{"formula": "bare Ru(0001) versus methylated amorphous SiO2 (a model of SiOCH), with 2.8 Si-CH3 and 1.4 OH per nm²", "case": "initial uptake of tricarbonyl(trimethylenemethane)ruthenium after the inhibitor butylamine (100 Pa; a layer with a one-molecule gap in each cell wherever it stays), precursor at 10 Pa", "xc": "transition-state theory on optB88-vdW//r2SCAN+rVV10 (no better than guessing on published processes)", "remark": "r2SCAN+rVV10 missed its lab check on sticking probabilities; first steps on ideal surfaces, not a film's selectivity; one patch of a glass that a learned potential made; the slab may have a lower form; this approach missed its lab check on selectivity; uptake on Ru(0001) may be too high; uptake on SiOCH may be too low", "log10 of the Ru(0001)/SiOCH uptake rate ratio at 150 °C": 8.2}